According to DFT (r2SCAN), an In atom (neighbours O at 2.09, 2.19, 2.26 and 2.30 Å; nearest metal Zn at 2.90 Å; 1.79 Å from the defect) with the most spin in its sphere at an O vacancy with one H 2.4 Å away (charge 0; as H on metal; the missing O was bonded to 2 In and 2 Zn; the metals nearest to the vacant site are In at 1.8 Å, In at 2.0 Å, In at 2.5 Å, Zn at 2.5 Å and Zn at 2.8 Å) in amorphous multicomponent oxide with In, Ga and Zn cations in a mole ratio of 5:1:6 (remark: a learned potential made the glass; it may ionize in a larger cell; this form is never the stable one in HSE06) has an integrated s spin density within the atom's PAW sphere of 0.085 electrons, a p contribution to the atom's net spin in its projector augmented-wave (PAW) sphere of 0.054 electrons and a d-projected spin population within the atomic PAW sphere of 0.010 electrons.
At the ωB97X-D3(BJ) (ωB97X-V for some structures) level, the gas-phase oxidative addition Ru(cymene) + CH3OH → RuH(cymene)(CH3O) (cymene: p-cymene) shows a ΔS$_{rxn}$ at 298 K and 1 bar of -183.4 J/(mol K) and a ΣZPE(products) − ΣZPE(reactants) of 2.3 kJ/mol.
At the DFT-LDA level, rutile TiO2 with 1 Er for Ti and 1 interstitial H in 16 formula units (lowest arrangement found, stress-free, space group P1, the ideal rutile cell's axes a ≤ b) (remark: the same calculation in r2SCAN+rVV10 missed its lab check; the rutile cell can't hold a distortion that may lower it; the cell is polar, so this may be a frozen ferroelectric's response; undoped rutile TiO2 comes out much too soft) shows a polar soft-mode frequency ω$_{SM}$ along a of 153 cm-1, a soft-mode frequency ω$_{s}$ in the b direction of 61 cm-1, a soft-mode frequency along the c axis of 66 cm-1, a proportion of the ionic dielectric response along a arising from the soft phonon of 0.35, a proportion of the ionic dielectric response along b arising from the soft phonon of 0.18 and a relative contribution of the soft mode to the lattice dielectric constant along c of 0.16.
At the DFT (PBEsol) level, Ni diffusion along the Σ11 (113)[1-10] symmetric tilt grain boundary in fcc Rh (remark: the same calculation in r2SCAN missed its lab check) shows an Arrhenius activation energy for diffusion along [1-10], including any point-defect formation term of 2.76 eV, an Arrhenius activation energy for diffusion along [33-2], including any point-defect formation term of 3.40 eV, a change in diffusion activation energy from bulk to boundary (direction of lowest activation energy) of -1.01 eV and an activation enthalpy of s·δ·D$_{gb}$ relative to volume diffusion, lowest-energy direction of -1.11 eV.
According to ωB97M-V/SMD//B3LYP-D4, the aqueous oxidation of the Si-Si bond of SiH3-SiH3 (a cluster model of silicon) by H2O2 with HCl (nonconcerted oxidation, 3 additional explicit H₂O, 1 M preformed etchant complex) (remark: this method missed its lab check; the vibrations don't confirm a saddle) has a free energy of activation ΔG$_{act}$ (25 °C, max. rise from reactants or any prior minimum) of 134.4 kJ/mol and a log10 k (Eyring, per bond, k in s⁻¹, 25 °C, 1 M preassociated etchant) of -10.8.
According to r2SCAN+rVV10, TaCl$_{5}$ on GaN(0001), top Ga atoms three-quarters OH-terminated and one-quarter H$_{2}$O-terminated (not dissociated, surface concentration 0.95E14 cm-2) (remark: the slab has an unscreened polarization field; the surface is metastable, as it has a lower form; a bond of the surface opens) has an adsorbate charge state from Bader charge analysis (net charge, electron gain negative) of -0.24 e and a VL shift upon adsorption of 1.83 eV.
At the r2SCAN+rVV10 level, the reaction InCl(g) → InCl* (adsorption of a growth species) on clean InP(111)A-2×2 (1.80 nm² cell) (remark: not checked against measurements) shows a ΔE$_{ads}$ (negative when energetically favorable) of -1.13 eV.
According to r2SCAN on r2SCAN+rVV10 geometries, intact adsorbed (3-aminopropyl)triethoxysilane on dehydrated amorphous SiO$_{2}$ surface exposing strained silicon atoms and bearing 1.4 free OH groups per square nanometer (surface concentration Γ = 0.69 nm⁻²) (remark: one small patch, and a learned potential made the glass; the surface is metastable, as it has a lower form) has an adsorbate-induced vacuum level shift relative to the adsorbate-free surface of -1.26 eV.